First-principles data

## KCu3O2 in R-3m, neutral O vacancy, 24-atom cell
PBEsol results
mean outward shift of the defect site's first shell of neighbours: -0.247 Å
largest shift of a host atom: 0.652 Å

## AlGaO6Sc2 in Cm, No. 8, neutral vacant oxygen site (Va_O) (next to 2 Al and 1 Sc), supercell size: 30 atoms
r2SCAN results
mean outward shift of the defect site's first shell of neighbours: 0.159 Å
largest shift of a host atom: 0.498 Å

## O14P4TiV in P1, No. 1, neutral vanadium-on-phosphorus antisite (site 2 of 4), supercell size: 40 atoms
PBE results
mean outward shift of the defect site's first shell of neighbours: 0.158 Å
largest shift of a host atom: 0.231 Å

## Hf5N7TiZr in Cm, No. 8, neutral vacant nitrogen site (Va_N) (site 7 of 7), supercell size: 42 atoms
r2SCAN results
mean outward shift of the defect site's first shell of neighbours: 0.065 Å
largest shift of a host atom: 0.122 Å

## GeO8SiSn2 in Immm, No. 71, neutral vacant oxygen site (Va_O) (next to 1 Ge, 1 Si and 1 Sn), supercell size: 24 atoms
r2SCAN results
mean outward shift of the defect site's first shell of neighbours: -0.179 Å
largest shift of a host atom: 0.700 Å

## Si4TaTi3 in Pmmm, No. 47, neutral vacant silicon site (Va_Si) (site 2 of 2), supercell size: 32 atoms
PBE results
mean outward shift of the defect site's first shell of neighbours: -0.034 Å
largest shift of a host atom: 0.095 Å

## BrCl3Li4 in Cmmm, No. 65, neutral chlorine-on-lithium antisite (Cl_Li) (next to 1 Br and 5 Cl), supercell size: 32 atoms
PBE results
mean outward shift of the defect site's first shell of neighbours: 0.181 Å
largest shift of a host atom: 0.609 Å

## B4MnTa in R3m, No. 160, neutral vacant manganese site (Va_Mn), biaxial ε∥ = +1% on (0001), 24 atoms/cell
PBEsol results
mean outward shift of the defect site's first shell of neighbours: -0.033 Å
largest shift of a host atom: 0.075 Å

## GeSi3O8 in Cmmm, neutral Ge-on-Si antisite (site 2 of 2), 24-atom cell
r2SCAN results
mean outward shift of the defect site's first shell of neighbours: 0.064 Å
largest shift of a host atom: 0.081 Å

## VCoNiSi3 in R3m, neutral V vacancy (4-fold site), 36-atom cell
r2SCAN results
mean outward shift of the defect site's first shell of neighbours: 0.080 Å
largest shift of a host atom: 0.126 Å

## TaMoC2 in P-6m2, neutral Ta-on-Mo antisite, 36-atom cell
r2SCAN results
mean outward shift of the defect site's first shell of neighbours: 0.033 Å
largest shift of a host atom: 0.035 Å

## SnGeSe4 in P2/m, neutral Ge-on-Sn antisite, under +1.5% of biaxial strain in the (100) plane ({0001} on the underlying hexagonal axes), 24-atom cell
PBE+D3(BJ) results
mean outward shift of the defect site's first shell of neighbours: -0.110 Å
largest shift of a host atom: 0.119 Å

## rock-salt PbSe in Fm-3m, neutral Se-on-Pb antisite, 32-atom cell
rev-vdW-DF2 results
mean outward shift of the defect site's first shell of neighbours: -0.049 Å
largest shift of a host atom: 0.049 Å

## TaCu in R-3m, neutral Cu-on-Ta antisite, 32-atom cell
PBE results
mean outward shift of the defect site's first shell of neighbours: -0.025 Å
largest shift of a host atom: 0.061 Å

## FeCoNi in P3m1, neutral Ni-on-Fe antisite, under +1.5% of biaxial strain in the (0001) plane, 27-atom cell
PBE results
mean outward shift of the defect site's first shell of neighbours: -0.011 Å
largest shift of a host atom: 0.019 Å

## delta-MoN in P6_3mc, No. 186, neutral vacant nitrogen site (Va_N) (site 2 of 2), supercell size: 32 atoms
PBEsol results
mean outward shift of the defect site's first shell of neighbours: 0.030 Å
largest shift of a host atom: 0.102 Å

## Ga5In3N8 in P3m1, No. 156, neutral indium-on-gallium antisite (In_Ga) (site 5 of 5), supercell size: 48 atoms
r2SCAN results
mean outward shift of the defect site's first shell of neighbours: 0.159 Å
largest shift of a host atom: 0.166 Å

## As2EuFe2 in I4/mmm, No. 139, neutral vacant arsenic site (Va_As), supercell size: 25 atoms
PBEsol results
remark: doubtful
mean outward shift of the defect site's first shell of neighbours: -0.246 Å
largest shift of a host atom: 0.252 Å

## Co4GeSi3 in R3, No. 146, neutral vacant germanium site (Va_Ge), supercell size: 32 atoms
LDA results
mean outward shift of the defect site's first shell of neighbours: -0.046 Å
largest shift of a host atom: 0.113 Å

## Ti4Co7Ge6 in Im-3m, neutral Ti-on-Co antisite (6-fold site), 34-atom cell
LDA results
mean outward shift of the defect site's first shell of neighbours: 0.075 Å
largest shift of a host atom: 0.080 Å

## Ge15Si in P3m1, No. 156, neutral silicon-on-germanium antisite (Si_Ge) (site 4 of 15), supercell size: 48 atoms
PBEsol results
mean outward shift of the defect site's first shell of neighbours: -0.041 Å
largest shift of a host atom: 0.043 Å

## C3Hf2N3Ti4 in P1, No. 1, neutral vacant carbon site (Va_C) (site 3 of 3), supercell size: 24 atoms
r2SCAN results
mean outward shift of the defect site's first shell of neighbours: 0.093 Å
largest shift of a host atom: 0.111 Å

## AlInN8Sc6 in Pmmm, No. 47, neutral vacant scandium site (Va_Sc) (site 3 of 3), supercell size: 32 atoms
PBE results
mean outward shift of the defect site's first shell of neighbours: 0.141 Å
largest shift of a host atom: 0.160 Å

## Al2NiRu in P4/mmm, No. 123, neutral vacant ruthenium site (Va_Ru), biaxial ε∥ = -3% on (001), 32 atoms/cell
PBEsol results
mean outward shift of the defect site's first shell of neighbours: -0.042 Å
largest shift of a host atom: 0.067 Å